Simulation summary

Calculations on gaseous ScBr3 (10 Pa in 100 Pa of N2) with PBE0-D3(BJ) (remark: not checked against measurements) yield a log₁₀ of the equilibrium monomer fraction on a formula-unit basis at 100 °C of -6.9, a log₁₀ of the equilibrium monomer fraction on a formula-unit basis at 200 °C of -4.0, a log₁₀ of the equilibrium monomer fraction on a formula-unit basis at 300 °C of -2.2 and a log₁₀ of the equilibrium monomer fraction on a formula-unit basis at 400 °C of -0.8.

With CCSD(T)//PBE0-D3(BJ), we obtain for gaseous RhCl(PF3)2 (10 Pa in 100 Pa of N2) (remark: not checked against measurements) a log₁₀ of the equilibrium monomer fraction on a formula-unit basis at 100 °C of -9.8, a log₁₀ of the equilibrium monomer fraction on a formula-unit basis at 200 °C of -6.2, a log₁₀ of the equilibrium monomer fraction on a formula-unit basis at 300 °C of -3.9 and a log₁₀ of the equilibrium monomer fraction on a formula-unit basis at 400 °C of -2.3.

With PBE0-D3(BJ), we obtain for gaseous CuI (10 Pa in 100 Pa of N2) (remark: not checked against measurements) a log₁₀ of the equilibrium monomer fraction on a formula-unit basis at 100 °C of -16.2, a log₁₀ of the equilibrium monomer fraction on a formula-unit basis at 200 °C of -11.1, a log₁₀ of the equilibrium monomer fraction on a formula-unit basis at 300 °C of -7.8 and a log₁₀ of the equilibrium monomer fraction on a formula-unit basis at 400 °C of -5.4.

Calculations on gaseous Ru(CO)4 (10 Pa in 100 Pa of N2) with ωB97M(2)//PBE0-D3(BJ) (remark: not checked against measurements; far from the other functionals) yield a log₁₀ of the equilibrium monomer fraction on a formula-unit basis at 100 °C of -12.2, a log₁₀ of the equilibrium monomer fraction on a formula-unit basis at 200 °C of -7.5, a log₁₀ of the equilibrium monomer fraction on a formula-unit basis at 300 °C of -4.5 and a log₁₀ of the equilibrium monomer fraction on a formula-unit basis at 400 °C of -2.4.

With ωB97M-V//PBE0-D3(BJ), we obtain for gaseous AlH(CH3)2 (10 Pa in 100 Pa of N2) (remark: not checked against measurements) a log₁₀ of the equilibrium monomer fraction on a formula-unit basis at 100 °C of -3.0, a log₁₀ of the equilibrium monomer fraction on a formula-unit basis at 200 °C of -0.9, a log₁₀ of the equilibrium monomer fraction on a formula-unit basis at 300 °C of 0.0 and a log₁₀ of the equilibrium monomer fraction on a formula-unit basis at 400 °C of 0.0.

With r2SCAN-D4//PBE0-D3(BJ), we obtain for gaseous MoOCl3 (10 Pa in 100 Pa of N2) (remark: not checked against measurements; a ground state's spin is unsure) a log₁₀ of the equilibrium monomer fraction on a formula-unit basis at 100 °C of 0.0, a log₁₀ of the equilibrium monomer fraction on a formula-unit basis at 200 °C of 0.0, a log₁₀ of the equilibrium monomer fraction on a formula-unit basis at 300 °C of 0.0 and a log₁₀ of the equilibrium monomer fraction on a formula-unit basis at 400 °C of 0.0.

Calculations on gaseous Co(CO)4 (10 Pa in 100 Pa of N2) with CCSD(T)//PBE0-D3(BJ) (remark: not checked against measurements; a large T1 diagnostic) yield a log₁₀ of the equilibrium monomer fraction on a formula-unit basis at 100 °C of -1.1, a log₁₀ of the equilibrium monomer fraction on a formula-unit basis at 200 °C of 0.0, a log₁₀ of the equilibrium monomer fraction on a formula-unit basis at 300 °C of 0.0 and a log₁₀ of the equilibrium monomer fraction on a formula-unit basis at 400 °C of 0.0.

With CCSD(T)//PBE0-D3(BJ), we obtain for gaseous WOF4 (10 Pa in 100 Pa of N2) (remark: not checked against measurements) a log₁₀ of the equilibrium monomer fraction on a formula-unit basis at 100 °C of 0.0, a log₁₀ of the equilibrium monomer fraction on a formula-unit basis at 200 °C of 0.0, a log₁₀ of the equilibrium monomer fraction on a formula-unit basis at 300 °C of 0.0 and a log₁₀ of the equilibrium monomer fraction on a formula-unit basis at 400 °C of 0.0.

Calculations on gaseous MoF5 (10 Pa in 100 Pa of N2) with ωB97M(2)//PBE0-D3(BJ) (remark: not checked against measurements; a ground state's spin is unsure) yield a log₁₀ of the equilibrium monomer fraction on a formula-unit basis at 100 °C of -2.8, a log₁₀ of the equilibrium monomer fraction on a formula-unit basis at 200 °C of -0.2, a log₁₀ of the equilibrium monomer fraction on a formula-unit basis at 300 °C of 0.0 and a log₁₀ of the equilibrium monomer fraction on a formula-unit basis at 400 °C of 0.0.

Calculations on gaseous Al(CH3)2Cl (10 Pa in 100 Pa of N2) with PBE0-D3(BJ) (remark: not checked against measurements) yield a log₁₀ of the equilibrium monomer fraction on a formula-unit basis at 100 °C of -2.3, a log₁₀ of the equilibrium monomer fraction on a formula-unit basis at 200 °C of -0.4, a log₁₀ of the equilibrium monomer fraction on a formula-unit basis at 300 °C of 0.0 and a log₁₀ of the equilibrium monomer fraction on a formula-unit basis at 400 °C of 0.0.

Calculations on gaseous RhCl3 (10 Pa in 100 Pa of N2) with ωB97M(2)//PBE0-D3(BJ) (remark: not checked against measurements; a ground state's spin is unsure) yield a log₁₀ of the equilibrium monomer fraction on a formula-unit basis at 100 °C of -8.0, a log₁₀ of the equilibrium monomer fraction on a formula-unit basis at 200 °C of -4.9, a log₁₀ of the equilibrium monomer fraction on a formula-unit basis at 300 °C of -2.9 and a log₁₀ of the equilibrium monomer fraction on a formula-unit basis at 400 °C of -1.5.

With r2SCAN-D4//PBE0-D3(BJ), we obtain for gaseous NbI5 (10 Pa in 100 Pa of N2) (remark: not checked against measurements) a log₁₀ of the equilibrium monomer fraction on a formula-unit basis at 100 °C of 0.0, a log₁₀ of the equilibrium monomer fraction on a formula-unit basis at 200 °C of 0.0, a log₁₀ of the equilibrium monomer fraction on a formula-unit basis at 300 °C of 0.0 and a log₁₀ of the equilibrium monomer fraction on a formula-unit basis at 400 °C of 0.0.

Calculations on gaseous MoCl4 (10 Pa in 100 Pa of N2) with CCSD(T)//PBE0-D3(BJ) (remark: not checked against measurements; a ground state's spin is unsure) yield a log₁₀ of the equilibrium monomer fraction on a formula-unit basis at 100 °C of 0.0, a log₁₀ of the equilibrium monomer fraction on a formula-unit basis at 200 °C of 0.0, a log₁₀ of the equilibrium monomer fraction on a formula-unit basis at 300 °C of 0.0 and a log₁₀ of the equilibrium monomer fraction on a formula-unit basis at 400 °C of 0.0.

Calculations on gaseous Nb(CH3O)5 (10 Pa in 100 Pa of N2) with ωB97M-V//PBE0-D3(BJ) (remark: not checked against measurements) yield a log₁₀ of the equilibrium monomer fraction on a formula-unit basis at 100 °C of -2.4, a log₁₀ of the equilibrium monomer fraction on a formula-unit basis at 200 °C of -0.3, a log₁₀ of the equilibrium monomer fraction on a formula-unit basis at 300 °C of 0.0 and a log₁₀ of the equilibrium monomer fraction on a formula-unit basis at 400 °C of 0.0.

With ωB97M-V//PBE0-D3(BJ), we obtain for gaseous RuF5 (10 Pa in 100 Pa of N2) (remark: not checked against measurements; spin-contaminated; a ground state's spin is unsure) a log₁₀ of the equilibrium monomer fraction on a formula-unit basis at 100 °C of -6.2, a log₁₀ of the equilibrium monomer fraction on a formula-unit basis at 200 °C of -3.1, a log₁₀ of the equilibrium monomer fraction on a formula-unit basis at 300 °C of -1.3 and a log₁₀ of the equilibrium monomer fraction on a formula-unit basis at 400 °C of -0.1.

With PBE0-D3(BJ), we obtain for gaseous Ta(CH3O)5 (10 Pa in 100 Pa of N2) (remark: not checked against measurements) a log₁₀ of the equilibrium monomer fraction on a formula-unit basis at 100 °C of -1.8, a log₁₀ of the equilibrium monomer fraction on a formula-unit basis at 200 °C of -0.1, a log₁₀ of the equilibrium monomer fraction on a formula-unit basis at 300 °C of 0.0 and a log₁₀ of the equilibrium monomer fraction on a formula-unit basis at 400 °C of 0.0.